Q: What does r2SCAN give for CaAu8Sn3 (R3m)?
A: The absorption cross section per unit volume of a small sphere in water from 400 to 700 nm is 16 μm²/μm³ and the absorption cross section per unit volume of a small sphere in water from 700 to 1350 nm is 4.0 μm²/μm³.

Task: estimate the r2SCAN result for Al4Y4O11 (Pm).
Answer: energy above the ground-state hull 81 meV atom⁻¹, cohesive energy 6.73 eV atom⁻¹ and density 5.25 g/cm^3

Task: estimate the r2SCAN result for Tl2PbCuN6O12 (Fmmm).
Answer: stiffness coefficient c11 74.5 GPa, stiffness coefficient c12 25.8 GPa, stiffness coefficient c13 17.0 GPa, stiffness coefficient c22 72.5 GPa, stiffness coefficient c23 17.1 GPa and stiffness coefficient c33 61.4 GPa

Q: What does r2SCAN+rVV10 give for ThIn2HgI6 (R3)?
A: The V_zz(Th) is 3.86 ×10²¹ V/m², the asymmetry parameter η of the Th EFG tensor is 0.00, the magnitude of the Th quadrupole coupling constant is 290 MHz and the highest-frequency Th NQR line is 87.1 MHz.

Q: What does r2SCAN give for Sc4GeSe2S (P2/m)?
A: The interband imaginary permittivity ε″ at 0.5 eV is 13, the interband imaginary permittivity ε″ at 0.75 eV is 11, the interband imaginary permittivity ε″ at 1 eV is 7.9, the interband imaginary permittivity ε″ at 1.25 eV is 7.0, the interband imaginary permittivity ε″ at 1.5 eV is 6.6 and the interband imaginary permittivity ε″ at 2 eV is 8.5.

Task: estimate the r2SCAN result for Zr2MoRu5B2 (P4/mbm).
Answer: interband imaginary permittivity ε″ at 3 eV 30 and interband imaginary permittivity ε″ at 5 eV 13

Q: What does r2SCAN give for In4Ag2Ca3 (C2/m)?
A: The perceptual lightness L* is 85, the CIELAB red-green coordinate a* is -1, the colour coordinate b* is 10 and the chroma in the CIE L*a*b* colour space is 10.

Task: estimate the r2SCAN shifted to the HSE06 gap result for K3AgO2 (Pnnm).
Answer: a-axis refractive index at 589 nm 1.89, refractive index n_b at 589 nm 1.90 and n (E ∥ c, λ = 589 nm) 1.83

Task: estimate the r2SCAN result for PdCuAg (Cmcm).
Answer: worst-axis resistivity scaling figure of merit ρ_0 × λ 13.8 ×10⁻¹⁶ Ω m²

Task: estimate the r2SCAN+rVV10 result for Hg5At2 (C2/m).
Answer: 5d-projected electron count per Hg site in the occupied bands 10, occupied Hg 5d band center relative to the valence band maximum -6.01 eV, 6p-projected electron count per At site in the occupied bands 5.5 and occupied At 6p band center relative to the valence band maximum -1.88 eV

Task: estimate the r2SCAN+U result for CrAlF6 (Fm-3m).
Answer: V/N 12.7 Å^3/atom

Q: What does r2SCAN give for Ga6Zn2Cu (R3)?
A: The perceptual lightness L* is 94, the CIELAB red-green coordinate a* is 0.00, the colour coordinate b* is 0.00 and the chroma in the CIE L*a*b* colour space is 1.

Q: What does r2SCAN give for Cu5Pd4 (Immm)?
A: The 450 nm reflectance is 55 %, the 550 nm reflectance is 60 %, the 633 nm reflectance is 65 % and the 650 nm reflectance is 65 %.

Task: estimate the r2SCAN result for NiFeZrSi2 (I-4m2).
Answer: interband imaginary permittivity ε″ at 3 eV 12 and interband imaginary permittivity ε″ at 5 eV 9.2

Q: What does r2SCAN+rVV10 give for CdNa2Se2 (P3m1)?
A: The energy above the ground-state hull is 32 meV atom⁻¹, the cohesive energy is 2.84 eV atom⁻¹ and the density is 4.28 g/cm^3.

Q: What does HSE06 give for Cr5Si (Cmmm)?
A: The theoretical band-gap energy is 0.00 eV.

Q: What does r2SCAN give for Sn2Ti8C3N3 (P-3m1)?
A: The 2p-projected electron count per C site in the occupied bands is 3.3, the normalized first moment of the occupied C 2p projected density of states about E_F is -3.55 eV, the 2p-projected electron count per N site in the occupied bands is 4.2 and the normalized first moment of the occupied N 2p projected density of states about E_F is -5.56 eV.

Q: What does r2SCAN give for MnBa3N3 (P63/m)?
A: The bulk modulus B is 40 GPa.

Task: estimate the r2SCAN result for Ta2GaC MAX phase (P63/mmc).
Answer: bare intraband plasma frequency ħω_p 5.02 eV, minimum unscreened ħω_p over polarizations 2.97 eV, lowest plasmon energy 21.20 eV, total solar absorptance of an opaque surface 46 %, fraction of daylight transmitted by a 10-nm-thick film 28 % and width of the energy range where the principal components of Re ε differ in sign 0.00 eV

Q: What does r2SCAN give for ordered LaAuSn0.5Ge0.5 (P3m1)?
A: The 5d-projected local density of states at the Fermi level per eV per lanthanum atom is 0.30, the 4f-projected local density of states at the Fermi level per eV per lanthanum atom is 0.026, the 5d-projected local density of states at the Fermi level per eV per gold atom is 0.019, the 5s-projected local density of states at the Fermi level per eV per tin atom is 0.003, the 5p-projected local density of states at the Fermi level per eV per tin atom is 0.056 and the 4s-projected local density of states at the Fermi level per eV per germanium atom is 0.007.

Q: What does r2SCAN give for ReHoSr2O6 (Fm-3m)?
A: The 5d-projected electron count per Ho site in the occupied bands is 1.5, the normalized first moment of the occupied Ho 5d projected density of states about E_F is -5.19 eV, the 5d-projected electron count per Re site in the occupied bands is 4.3, the normalized first moment of the occupied Re 5d projected density of states about E_F is -5.25 eV, the 2p-projected electron count per O site in the occupied bands is 5.0 and the normalized first moment of the occupied O 2p projected density of states about E_F is -4.66 eV.

Q: What does r2SCAN give for CuGe2SiAs4 (Fmm2)?
A: The perceptual lightness L* is 70, the CIELAB red-green coordinate a* is -2, the colour coordinate b* is -3 and the chroma in the CIE L*a*b* colour space is 4.

Task: estimate the HSE06 result for NiMgAgF6 (C2/c).
Answer: theoretical band-gap energy 2.04 eV

Q: What does r2SCAN give for MnFeNiSn (F-43m)?
A: The stiffness coefficient c11 is 199 GPa, the stiffness coefficient c12 is 116 GPa and the stiffness coefficient c44 is 102 GPa.